Computed values

At the r2SCAN level, SrSi7N10 in #7 shows an elastic constant (C11) of 306 GPa, an elastic constant (C12) of 130 GPa, an elastic constant (C13) of 82.7 GPa, an elastic constant (C22) of 298 GPa, an elastic constant (C23) of 67.3 GPa and an elastic constant (C33) of 335 GPa. At the r2SCAN level, Ho3GaS6 in Cmc21 (remark: 4f levels left out) shows a switching barrier upper bound of 282 meV/atom, a polar well depth upper bound of 282 meV/atom, an ideal switching field upper bound of 151 MV/cm and a non-polar reference's energy above the crystal of 282 meV/atom. According to r2SCAN+SOC, electrons in LiGeNbO5 in #62 has a highest power factor over relaxation time (300 K) of 12 ×10¹⁰ W/(m K² s), a highest power factor over relaxation time (600 K) of 22 ×10¹⁰ W/(m K² s) and a highest power factor over relaxation time (900 K) of 27 ×10¹⁰ W/(m K² s). At the r2SCAN level, Na2BaPbO4 in #121 shows a static dielectric constant of 13. According to r2SCAN, Co7NiSi16 in #225 (for T = 300 K) has a cubic forces at classical thermal displacements percent of harmonic of 16 and a four phonon percent of heat carrying phonons scattering of 4. At the r2SCAN+U level, NiVO4 in #12 (for T = 300 K) shows a median speed (heat carriers along the worst direction) of 2.1 km/s and a median lifetime (heat carriers along the worst direction) of 13 ps. According to r2SCAN, BaSi6ON8 in Imm2 has a Frohlich mass (hole) of 2.3 m_e and a Frohlich mass (electron) of 0.99 m_e. According to r2SCAN+SOC, electrons in Pb8Zn(BO3)6 in #148 has a Seebeck coefficient at 300 K (doping 1e+18 per cm³) of -679 μV/K, a Seebeck coefficient at 300 K (doping 1e+19 per cm³) of -481 μV/K, a Seebeck coefficient at 300 K (doping 1e+20 per cm³) of -283 μV/K and a Seebeck coefficient at 300 K (doping 1e+21 per cm³) of -90 μV/K. At the r2SCAN+U level, SrMn(SeO4)2 in #148 (for T = 300 K) shows a frequency below which heat is carried (50%) of 52 cm-1 and a frequency below which heat is carried (90%) of 229 cm-1. According to r2SCAN, ordered Hg0.5Zn0.5S in #115 has a theoretical band gap of 0.9 eV. According to r2SCAN+rVV10, La3AgGeTe7 in #173 has a mean on site force constant (Ag) of 70 N/m, a mean on site force constant (La) of 84 N/m, a mean on site force constant (Ge) of 164 N/m and a mean on site force constant (Te) of 89 N/m. At the r2SCAN+rVV10 and r2SCAN level, Sr2ZnSbAs in Cmc21 (remark: signs depend on the cell's orientation) shows a piezoelectric stress coefficient (e15) of -0.04 C/m², a piezoelectric stress coefficient (e24) of -0.47 C/m², a piezoelectric stress coefficient (e31) of 0.00 C/m², a piezoelectric stress coefficient (e32) of -0.63 C/m² and a piezoelectric stress coefficient (e33) of 0.55 C/m².